CoMnGe (Ima2); r2SCAN; manganese 3d density of states at the Fermi energy per eV per manganese atom: 0.25; cobalt 3d density of states at the Fermi energy per eV per cobalt atom: 0.37; germanium 4s density of states at the Fermi energy per eV per germanium atom: 0.029; germanium 4p density of states at the Fermi energy per eV per germanium atom: 0.16
Rh5NbSc2B2 (P4/mbm); r2SCAN; scandium 3d density of states at the Fermi energy per eV per scandium atom: 0.23; niobium 4d density of states at the Fermi energy per eV per niobium atom: 0.63; rhodium 4d density of states at the Fermi energy per eV per rhodium atom: 0.34; boron 2p density of states at the Fermi energy per eV per boron atom: 0.16
Sc4ZnN3 (P63/mmc); r2SCAN; zinc 3d density of states at the Fermi energy per eV per zinc atom: 0.008; scandium 3d density of states at the Fermi energy per eV per scandium atom: 0.57; nitrogen 2p density of states at the Fermi energy per eV per nitrogen atom: 0.031
Y5CS5 (C2/m); r2SCAN; yttrium 4d density of states at the Fermi energy per eV per yttrium atom: 0.36; carbon 2p density of states at the Fermi energy per eV per carbon atom: 0.062; sulfur 3p density of states at the Fermi energy per eV per sulfur atom: 0.030
Pa9CeO20 (P-1); r2SCAN; cerium 5d density of states at the Fermi energy per eV per cerium atom: 0.044; cerium 4f density of states at the Fermi energy per eV per cerium atom: 0.16; protactinium 6d density of states at the Fermi energy per eV per protactinium atom: 0.027; protactinium 5f density of states at the Fermi energy per eV per protactinium atom: 0.46; oxygen 2p density of states at the Fermi energy per eV per oxygen atom: 0.010
NiCo4Hf (F-43m); r2SCAN; hafnium 5d density of states at the Fermi energy per eV per hafnium atom: 0.59; cobalt 3d density of states at the Fermi energy per eV per cobalt atom: 1.12; nickel 3d density of states at the Fermi energy per eV per nickel atom: 1.23
LaIr4Zn8 (I4/mmm); r2SCAN; lanthanum 5d density of states at the Fermi energy per eV per lanthanum atom: 0.71; lanthanum 4f density of states at the Fermi energy per eV per lanthanum atom: 0.048; iridium 5d density of states at the Fermi energy per eV per iridium atom: 0.45; zinc 3d density of states at the Fermi energy per eV per zinc atom: 0.012
In2CdIrRb (P4/mmm); r2SCAN; iridium 5d density of states at the Fermi energy per eV per iridium atom: 0.29; cadmium 4d density of states at the Fermi energy per eV per cadmium atom: 0.002; indium 5s density of states at the Fermi energy per eV per indium atom: 0.012; indium 5p density of states at the Fermi energy per eV per indium atom: 0.24
Al2NiZr6 (P-62m); r2SCAN; zirconium 4d density of states at the Fermi energy per eV per zirconium atom: 1.20; nickel 3d density of states at the Fermi energy per eV per nickel atom: 0.35; aluminum 3p density of states at the Fermi energy per eV per aluminum atom: 0.43
Ni3MgSi6 (R-3m); r2SCAN; nickel 3d density of states at the Fermi energy per eV per nickel atom: 0.15; silicon 3p density of states at the Fermi energy per eV per silicon atom: 0.20
Sc2Pd4CuSn (R-3m); r2SCAN; scandium 3d density of states at the Fermi energy per eV per scandium atom: 0.57; palladium 4d density of states at the Fermi energy per eV per palladium atom: 0.19; copper 3d density of states at the Fermi energy per eV per copper atom: 0.094; tin 5s density of states at the Fermi energy per eV per tin atom: 0.028; tin 5p density of states at the Fermi energy per eV per tin atom: 0.50
Pd4Sr2GeAs3 (P-4m2); r2SCAN; strontium 4d density of states at the Fermi energy per eV per strontium atom: 0.38; palladium 4d density of states at the Fermi energy per eV per palladium atom: 0.44; germanium 4s density of states at the Fermi energy per eV per germanium atom: 0.14; germanium 4p density of states at the Fermi energy per eV per germanium atom: 0.43; arsenic 4s density of states at the Fermi energy per eV per arsenic atom: 0.057; arsenic 4p density of states at the Fermi energy per eV per arsenic atom: 0.65
ZnAg8 (I4/mmm); r2SCAN; silver 4d density of states at the Fermi energy per eV per silver atom: 0.041; zinc 3d density of states at the Fermi energy per eV per zinc atom: 0.004
GaYSi (P63/mmc); r2SCAN; yttrium 4d density of states at the Fermi energy per eV per yttrium atom: 0.26; gallium 4s density of states at the Fermi energy per eV per gallium atom: 0.048; gallium 4p density of states at the Fermi energy per eV per gallium atom: 0.10; silicon 3p density of states at the Fermi energy per eV per silicon atom: 0.074
LaHfPd2 (R-3m); r2SCAN; lanthanum 5d density of states at the Fermi energy per eV per lanthanum atom: 0.80; lanthanum 4f density of states at the Fermi energy per eV per lanthanum atom: 0.094; hafnium 5d density of states at the Fermi energy per eV per hafnium atom: 1.37; palladium 4d density of states at the Fermi energy per eV per palladium atom: 0.12
BiSn2Mg (P21/m); r2SCAN+rVV10; tin 5s density of states at the Fermi energy per eV per tin atom: 0.072; tin 5p density of states at the Fermi energy per eV per tin atom: 0.35; bismuth 6s density of states at the Fermi energy per eV per bismuth atom: 0.021; bismuth 6p density of states at the Fermi energy per eV per bismuth atom: 0.32
Cu4SrP2 (P42/mnm); r2SCAN; strontium 4d density of states at the Fermi energy per eV per strontium atom: 0.13; copper 3d density of states at the Fermi energy per eV per copper atom: 0.094; phosphorus 3p density of states at the Fermi energy per eV per phosphorus atom: 0.26
LaTe2 (lanthanum ditelluride) (Pma2); r2SCAN+rVV10; lanthanum 5d density of states at the Fermi energy per eV per lanthanum atom: 0.086; lanthanum 4f density of states at the Fermi energy per eV per lanthanum atom: 0.021; tellurium 5s density of states at the Fermi energy per eV per tellurium atom: 0.005; tellurium 5p density of states at the Fermi energy per eV per tellurium atom: 0.075
MoNi6Ga (P4/mmm); r2SCAN; molybdenum 4d density of states at the Fermi energy per eV per molybdenum atom: 1.96; nickel 3d density of states at the Fermi energy per eV per nickel atom: 0.63; gallium 4s density of states at the Fermi energy per eV per gallium atom: 0.013; gallium 4p density of states at the Fermi energy per eV per gallium atom: 0.41
Sn2PtNiLa (P21/m); r2SCAN; lanthanum 5d density of states at the Fermi energy per eV per lanthanum atom: 0.72; lanthanum 4f density of states at the Fermi energy per eV per lanthanum atom: 0.097; nickel 3d density of states at the Fermi energy per eV per nickel atom: 0.60; platinum 5d density of states at the Fermi energy per eV per platinum atom: 0.22; tin 5s density of states at the Fermi energy per eV per tin atom: 0.045; tin 5p density of states at the Fermi energy per eV per tin atom: 0.39
InSc3O2 (Pmmn); r2SCAN; scandium 3d density of states at the Fermi energy per eV per scandium atom: 0.54; indium 5s density of states at the Fermi energy per eV per indium atom: 0.010; indium 5p density of states at the Fermi energy per eV per indium atom: 0.10; oxygen 2p density of states at the Fermi energy per eV per oxygen atom: 0.013
Pt4Fe (C2); r2SCAN; iron 3d density of states at the Fermi energy per eV per iron atom: 0.46; platinum 5d density of states at the Fermi energy per eV per platinum atom: 0.55
OsRuRbO6 (Imma); r2SCAN; ruthenium 4d density of states at the Fermi energy per eV per ruthenium atom: 0.34; osmium 5d density of states at the Fermi energy per eV per osmium atom: 0.62; oxygen 2p density of states at the Fermi energy per eV per oxygen atom: 0.15
YbS2Cl2 (P-1); r2SCAN+rVV10; ytterbium 5d density of states at the Fermi energy per eV per ytterbium atom: 0.031; ytterbium 4f density of states at the Fermi energy per eV per ytterbium atom: 4.25; sulfur 3p density of states at the Fermi energy per eV per sulfur atom: 0.27; chlorine 3p density of states at the Fermi energy per eV per chlorine atom: 0.036
Ca2Ag3Zn5 (P-4m2); r2SCAN; calcium 3d density of states at the Fermi energy per eV per calcium atom: 0.54; silver 4d density of states at the Fermi energy per eV per silver atom: 0.031; zinc 3d density of states at the Fermi energy per eV per zinc atom: 0.006
ZnCuSc2 (Fm-3m); r2SCAN; scandium 3d density of states at the Fermi energy per eV per scandium atom: 0.91; copper 3d density of states at the Fermi energy per eV per copper atom: 0.14; zinc 3d density of states at the Fermi energy per eV per zinc atom: 0.013
Au2RhMg4 (R-3m); r2SCAN; rhodium 4d density of states at the Fermi energy per eV per rhodium atom: 0.42; gold 5d density of states at the Fermi energy per eV per gold atom: 0.036
LaCrSb3 (Pbcm); r2SCAN+rVV10; lanthanum 5d density of states at the Fermi energy per eV per lanthanum atom: 0.37; lanthanum 4f density of states at the Fermi energy per eV per lanthanum atom: 0.091; chromium 3d density of states at the Fermi energy per eV per chromium atom: 0.54; antimony 5s density of states at the Fermi energy per eV per antimony atom: 0.038; antimony 5p density of states at the Fermi energy per eV per antimony atom: 0.31
Ge13Si18P (Pm); r2SCAN; germanium 4s density of states at the Fermi energy per eV per germanium atom: 0.024; germanium 4p density of states at the Fermi energy per eV per germanium atom: 0.040; silicon 3p density of states at the Fermi energy per eV per silicon atom: 0.060; phosphorus 3p density of states at the Fermi energy per eV per phosphorus atom: 0.16
YLaGeS (R3m); r2SCAN+rVV10; lanthanum 5d density of states at the Fermi energy per eV per lanthanum atom: 0.21; lanthanum 4f density of states at the Fermi energy per eV per lanthanum atom: 0.047; yttrium 4d density of states at the Fermi energy per eV per yttrium atom: 0.19; germanium 4s density of states at the Fermi energy per eV per germanium atom: 0.001; germanium 4p density of states at the Fermi energy per eV per germanium atom: 0.35; sulfur 3p density of states at the Fermi energy per eV per sulfur atom: 0.048
Dy3InN (Pm-3m); r2SCAN; dysprosium 5d density of states at the Fermi energy per eV per dysprosium atom: 0.57; indium 5s density of states at the Fermi energy per eV per indium atom: 0.001; indium 5p density of states at the Fermi energy per eV per indium atom: 0.011; nitrogen 2p density of states at the Fermi energy per eV per nitrogen atom: 0.033
Ga2PdRh4Sc (P4/mmm); r2SCAN; scandium 3d density of states at the Fermi energy per eV per scandium atom: 0.18; rhodium 4d density of states at the Fermi energy per eV per rhodium atom: 1.00; palladium 4d density of states at the Fermi energy per eV per palladium atom: 1.30; gallium 4s density of states at the Fermi energy per eV per gallium atom: 0.020; gallium 4p density of states at the Fermi energy per eV per gallium atom: 0.17